First-principles data

formula & symmetry & system & method & remark & result \\
\hline
dissociative electron attachment to gas-phase ZrOCl yielding ZrCl⁻ + O & - & - & CCSD(T)//ωB97X-D3(BJ) & not checked against measurements; some of this molecule's thresholds have a large triples correction & thermochemical threshold at 0 K 6.79 eV \\
gaseous Hf(SiMe3)Cl3 & - & name: trichloro(trimethylsilyl)hafnium & binary-encounter-Bethe (BEB) theory on Hartree-Fock orbitals with an ωB97M-V threshold & not checked against measurements; Hartree-Fock's electronic state may differ from DFT's & maximum of the total ionization cross section σ_ion(E) for electron collisions 24.6 Å²; electron energy E_max at peak ionization cross section 70 eV \\
clean W(110) & - & one impact of a neutral 50 eV Ar atom, normally incident on a substrate at 0 K, aimed 0.1 Å off the outermost tungsten atom, along a line 0.10 Å from top-layer tungsten and 1.48 Å from tungsten 2.1 Å beneath the top, when the projectile experiences its largest force & DFT-r2SCAN & not checked against measurements; one trajectory, not a mean & potential energy V (zero for the slab at rest with the projectile far away) 41.95 eV \\
alpha-Al2O3 & R-3c & N on O's site next to a vacancy of O, in its lowest form at each charge & DFT-HSE06 & not checked against measurements & acceptor level (0/−) above Ev 4.64 eV; ∂(ε(0/-1) − E_VBM)/∂P -5 meV/GPa; ∂(E_CBM − ε(0/-1))/∂P 57 meV/GPa \\
S substituting for Al at the metastable form of the coincidence interface of RuAl(110) with O-terminated α-quartz SiO2(0001) & - & one solute atom per 1.26 nm², with SiO₂ strained 1.1% and -1% to fit a 10:6 surface-cell match at 0° rotation & DFT-PBEsol & the same calculation in r2SCAN missed its lab check; an idealized interface, with no sites tried inside the SiO2; the partner has distorted; the clean interface may be only metastable; the interface was relaxed in a higher electronic state; the conductor would break within itself first; the fracture surfaces are metastable; the bare oxygen-rich face may have a lower form & solute-induced change in the work of separation per solute atom in the Rice-Wang model, solute on the RuAl side after fracture (negative = embrittling) -1.32 eV \\
amorphous HfO2 with 6.7 OH per nm² & - & dichlorobis(cyclopentadienyl)hafnium adsorbed on a full inhibitor layer of aniline (bound by aniline + OH* → C6H6N* + H2O; 4.2 per nm²), 1.19 nm² cell & optB88-vdW//r2SCAN+rVV10 & not checked against measurements; one patch of a glass that a learned potential made & E_ads of the molecule (negative = bound) -0.90 eV \\
otherwise H-covered Si(001)-(2×1) with SB steps (nonrebonded) & - & reaction SiHCl3(g) → SiCl3* + H* (dissociative adsorption) at two neighbouring atoms of a step's edge (bare Si and bare Si), A = 4.73 nm² per surface cell & r2SCAN+rVV10 & its electronic state is in doubt & R(Si-Si) in the transition-state geometry, new bond 3.06 angstrom; transition-state interatomic distance of the H–Si bond made in the reaction 2.15 angstrom; transition-state interatomic distance of the Si–H bond broken in the reaction 1.58 angstrom; νi(TS), lower bound 474 cm⁻¹ \\
gas-phase protolysis Co(acac)2 + HCl → Co(acac)Cl + Hacac & - & Hacac: acetylacetone (enol), acac: acetylacetonate & r2SCAN-D4//ωB97X-D3(BJ) & the same calculation in ωB97M-V missed its lab check on transition metals' reaction enthalpies & ΔHr(T = 298 K) 32.2 kJ/mol \\
the bcc Nb(110) / fcc Ir(111) junction & - & listed from the bottom up, matched at 5:6 surface cells, strained by up to 0.6%, each crystal's close-packed rows turned from the last one's by 19° & PBEsol + Landauer transport & the same calculation in r2SCAN missed its lab check; an idealized interface & specific resistance (resistance × area) 0.741 fΩ m²; mean reflection coefficient for electrons arriving from the bottom Nb layer 57.9 %; mean electron reflectivity seen from the upper Ir 58.8 %; Landauer conductance per unit area 0.7878 ×10¹⁵ S/m² \\
low-density amorphous structure of InGaZnO₄ at 4.75 grams per cubic centimetre & - & nearest metal to an H on metal at an O vacancy holding one H (charge +1) & DFT-r2SCAN & such values missed their lab check; a learned potential made the glass & mean absolute ⁶⁷Zn NQCC (C_Q) across 4 sites where that atom is Zn 24.1 MHz; ⁶⁷Zn NMR quadrupolar coupling magnitude abs(C_Q), lowest of 4 Zn sites 19.3 MHz; ⁶⁷Zn C_Q magnitude (max of 4 Zn sites) 30.8 MHz; 1σ scatter of absolute ⁶⁷Zn C_Q values over 4 sites occupied by Zn 5.3 MHz \\
an isolated pair of neutral H and Mo atoms & - & lowest electronic state found & scalar-relativistic r2SCAN & - & energy of the next electron configuration found above the lowest at 0.05 Å separation 0.32 eV; energy of the next electron configuration found above the lowest at 0.07 Å separation 0.55 eV; energy of the next electron configuration found above the lowest at 0.1 Å separation 0.89 eV; energy of the next electron configuration found above the lowest at 0.15 Å separation 0.97 eV; energy of the next electron configuration found above the lowest at 0.2 Å separation 0.72 eV; energy of the next electron configuration found above the lowest at 0.25 Å separation 0.68 eV \\
AlN(10-10) fully covered with Al–NH₂ and N–H groups (one adsorbate per top-layer Al or N) & - & band of the antisymmetric N-H stretch of weakly hydrogen-bonded NH2 bonded to Al (one mode per cell) at the reacting site after the step N-H* + Hf(NMe2)4 → N-Hf(NMe2)3* + HNMe2, in-plane cell area of 0.9 nm² & DFT-PBEsol & not checked against measurements; the product may have lower forms; rough, from few k-points & infrared intensity per cell, sum of the two in-plane polarizations 130 km/mol \\
reaction NbH3Cp2(g) + 43/12 SiH2I2(g) → NbSi2(s) + 19/12 SiI4(g) + 10/3 CH3CCH(g) + 3 H2(g) + 5/6 HI(g) & - & - & RPBE//rev-vdW-DF2 & this method missed its lab check, putting depositions too far uphill & ZPE-uncorrected reaction energy (electronic energies only) 3.46 eV; ΔrG at 200 °C, pi = 1 bar for every gas 0.54 eV; ΔrG at 300 °C, pi = 1 bar for every gas -0.05 eV; ΔrG at 400 °C, pi = 1 bar for every gas -0.64 eV \\
bare TiN(100) & - & dicarbonyl(methylcyclopentadienyl)(nitrosyl)molybdenum adsorbed on a full inhibitor layer of bis(dimethylamino)dimethylsilane (bound by SiMe2(NMe2)2 → SiC4H12N* + C2H6N*; 1.1 per nm²), 1.78 nm² cell & transition-state theory on optB88-vdW//r2SCAN+rVV10 & not checked against measurements; it binds more strongly between the inhibitors; with estimated vibrations & activation energy for molecular desorption from the Arrhenius equation at 250 °C 1.35 eV; log10 of the rate coefficient for molecular desorption in s⁻¹ at 150 °C 4.2; log10 of the rate coefficient for molecular desorption in s⁻¹ at 250 °C 7.3; log10 of the rate coefficient for molecular desorption in s⁻¹ at 350 °C 9.4 \\
amorphous mixed oxide of indium, gallium and zinc in the atomic proportions 2:1:1 & - & O atom (bonded to 1 In, 1 Ga and 1 Zn; 4.00 Å from the defect) at interstitial H (charge -1; as a hydroxyl; nearest metals Zn at 2.4 Å, Zn at 2.5 Å, In at 2.6 Å, In at 2.8 Å and In at 3.0 Å) & DFT-r2SCAN & not checked against measurements; a learned potential made the glass; metals trap two of the electrons, and in HSE06 such forms are almost never as stable as charge +1; without the cell's charged background, about 0.2 eV higher per unit of positive charge; with the core hole its sign may differ & initial-state O 1s binding energy relative to the average for oxygen in the defect-free film 0.01 eV; initial-state O 1s core-level binding energy shift relative to the same atom in the defect-free structure -0.06 eV \\
tetragonal (P42/nmc) ZrO2 with La on 6.25% of the cation sites and compensating vacancies on 1.56% of the O sites & - & clamped to the polar phase's (111) plane at +3% biaxial strain, in its own lowest orientation, one quasi-random Zr30La2O63 cell & DFT (LDA) & not checked against measurements; the tetragonal cell is distorted, and is tetragonal only on average & ε∞ (mean) 5.39 \\
an isolated pair of neutral W and Bi atoms & - & lowest electronic state found, relative to the separate atoms & scalar-relativistic Hartree-Fock & not checked against measurements; lacks spin-orbit coupling, which matters here & pair interaction energy at an interatomic distance of 1.2 Å 159.3 eV; pair interaction energy at an interatomic distance of 1.3 Å 108.3 eV; pair interaction energy at an interatomic distance of 1.4 Å 74.34 eV; pair interaction energy at an interatomic distance of 1.5 Å 50.99 eV; pair interaction energy at an interatomic distance of 1.6 Å 34.75 eV; pair interaction energy at an interatomic distance of 1.8 Å 15.95 eV \\
the reaction MoI4* + SiCl3* → MoI3* + SiCl3I* on Si-terminated Mo3Si(110) & - & - & harmonic transition-state theory on r2SCAN+rVV10//rev-vdW-DF2 & the same calculation in rev-vdW-DF2 missed its lab check on barriers; an adsorbed state has a lower form, perhaps behind a barrier; a lower minimum than the products' lies just after the saddle & log10 of the reverse reaction rate per site in s⁻¹ at unit coverages and 300 °C 10.5 \\
ordered Sc₀.₁₂₅Al₀.₈₇₅N & Cm & point defect W(Sc), atomically ordered alloy & G₀W₀@r2SCAN + r2SCAN relaxation energies & spin-orbit coupling matters here, and is left out; less sure for a partly filled d or f shell; an unsure finite-size correction; the host's gap may be too narrow; not converged with the cell's size; not checked against measurements & triple donor level (3+/2+) above Ev 2.14 eV \\
tetragonal (P42/nmc) ZrO2 & - & clamped to the polar phase's (011) plane at -3% biaxial strain, in its own lowest orientation & DFT (LDA) & not checked against measurements & pseudocubic short-axis length 5.010 angstrom; intermediate pseudocubic lattice parameter 5.057 angstrom; longest pseudocubic lattice parameter 5.090 angstrom \\
HCO/CoSi(100) adsorption system (Co/Si-terminated, precovered with 13.7 Si atoms nm⁻²) & - & in-plane cell area 1.17 nm² & optB88-vdW//rev-vdW-DF2 & the same calculation in rev-vdW-DF2 missed its lab check on clean surfaces; the surface itself rearranges & formation energy w.r.t. CH₄(g) + H₂O(g) + H₂(g) 0.68 eV \\
Al at the Σ11 (113)[1-10] symmetric tilt grain boundary in fcc Ir & - & one solute atom per 0.86 nm² & DFT-PBEsol & only its sign in r2SCAN was checked against measurements & solute-induced change in the work of separation per solute atom in the Rice-Wang model, lowest-energy site on either fracture surface (negative = embrittling) -0.59 eV \\
Ni₅Ga₃ & Cmmm & (101)-oriented top face, current lying in the (101) plane and normal to [010], single-crystalline, specularity p = 0, a axis shorter than b & r2SCAN + a Boltzmann size-effect model & not checked against measurements; its bulk resistivity comes from a calculation that missed its lab check & resistivity at 295 K for a film thickness of 5 nm 21.7 uOhm cm; resistivity at 295 K for a film thickness of 10 nm 16.9 uOhm cm; resistivity at 295 K for a film thickness of 20 nm 14.3 uOhm cm \\
amorphous indium zinc oxide (1:2 In:Zn) with one O replaced by F & - & charge -1, as a fluoride ion, with two electrons trapped near it, with F bonded to Zn at 1.97 Å, Zn at 2.07 Å, Zn at 2.16 Å & DFT-r2SCAN & a learned potential made the glass; in a larger cell the conduction band may take its electrons & largest harmonic vibrational wavenumber with only the defect atoms free to move 374 cm⁻¹; Bader partial charge on that fluorine -0.80 e \\
methylated a-SiO₂ (SiOCH model) with 2.8 Si-CH₃ and 1.4 OH per nm² & - & reaction O-H* + Ru(tmm)(CO)3 → O-Ru(CO)3(tmm·H)* (Ru(tmm)(CO)3 = tricarbonyl(trimethylenemethane)ruthenium) at a full inhibitor layer of butyl(dimethylamino)dimethylsilane (bound by SiMe2(nBu)(NMe2) + H* → SiC6H15* + C2H7N; 0.7 per nm²), in-plane cell area 1.45 nm², pressure of the gas 10 Pa & transition-state theory on rev-vdW-DF2//r2SCAN+rVV10 & not checked against measurements; a higher saddle may lie on the way; an unconfirmed saddle; one patch of a glass that a learned potential made; the slab may have a lower form; with estimated vibrations & Arrhenius activation energy of the surface reaction starting from the adsorbed state at 250 °C 1.52 eV; log10 of the surface reaction rate constant relative to the adsorbed state, k in s⁻¹, T = 250 °C -1.6; log10(k_rev/s⁻¹) at 250 °C 6.0; log10(forward TOF / s⁻¹) at 250 °C, without the back reaction -11.0 \\
clean Si₀.₇₅Ge₀.₂₅(001)-(2×1), coherently strained to the Si lattice constant (−1.0%) & - & reaction AsH3(g) → AsH2* + H* (dissociative adsorption; AsH2 goes to the Si atom and H to the Ge atom) at the two atoms of one dimer (bare Si and bare Ge), A = 2.36 nm² per surface cell & r2SCAN+rVV10 & one random arrangement of the alloy & As-Si internuclear distance across the new bond in the optimized product structure 2.38 angstrom; H-Ge internuclear distance across the new bond in the optimized product structure 1.53 angstrom \\
gaseous n-C3F7OCF=CF2⁺ & - & doublet, cation of: perfluoro(propyl vinyl ether) & ωB97X-D3(BJ) & - & min. signed Hirshfeld charge on one F atom -0.06 e; maximum Hirshfeld partial charge among the F atoms 0.06 e; min. signed Hirshfeld charge on one C atom 0.14 e; maximum Hirshfeld partial charge among the C atoms 0.30 e; O partial atomic charge (Hirshfeld) -0.06 e; min. Hirshfeld spin on one F atom 0.00 \\
4H-SiC & - & point defect Zn(Si), 4H polytype, charge 0, spin 1, on the hexagonal site of Si, about Cs symmetry, nucleus: Si with 4 C at 1.87 to 1.90 Å, 3.71 Å from the atom with the most spin, mean of 2 alike & r2SCAN on HSE06 geometries & - & Voronoi spin population of the atom 0.008 electrons \\
fourth transition state in the aqueous cleavage of the Si-N bond of Si(NH2)2F-NHSiH3 (a cluster model of silicon nitride) by two HF & - & 3 further explicit waters, etchant at 1 mol/L, its parts already together, associative path; at this point: 2 H transfers & B3LYP-D4/C-PCM & - & internuclear distance of the scissile Si–N bond to the leaving group 1.955 angstrom; imaginary frequency magnitude 918 cm⁻¹ \\
reaction Ru(CH2CHCHCH2)(PhEt)* → Ru(CH2CHCHCH2)* + PhEt* on Ru(10-15) & - & PhEt: ethylbenzene & optB88-vdW//rev-vdW-DF2 & the same calculation in rev-vdW-DF2 missed its lab check; the path may rise further; only an estimate, as no saddle converged & Ea from the adsorbed reactant 0.10 eV; ETS − E(gas-phase reactant) -4.35 eV \\
zinc-blende BAs & - & point defect Ti(B), q = 0, S = 1/2, Ti displaced from the lattice site, akin to an interstitial–vacancy complex, defect density 1e20 cm⁻³ & r2SCAN + T-matrix and Boltzmann transport & this method missed its lab check; leaves out scattering by the defect's spin or reorientation; rough, as its electronic state depends on the k-points & mean defect-induced phonon scattering rate at 1.5 THz 2.9 ns⁻¹; mean defect-induced phonon scattering rate at 2 THz 18 ns⁻¹; mean defect-induced phonon scattering rate at 3 THz 210 ns⁻¹; mean defect-induced phonon scattering rate at 4 THz 150 ns⁻¹; mean defect-induced phonon scattering rate at 6 THz 150 ns⁻¹; mean defect-induced phonon scattering rate at 8 THz 120 ns⁻¹ \\
missing O atom near the interface of amorphous Al₂O₃ with amorphous InGaZn₄O₇ & - & 1.0 Å into the a-InGaZn₄O₇ from interface 1 & TASK & one site in one model; one charge is only metastable; the glass itself may hold the carrier; a lower structure may be missing; the same calculation in HSE06 missed its lab check & +2/+1 trap level above the valence band edge of amorphous InGaZn₄O₇ 2.41 eV \\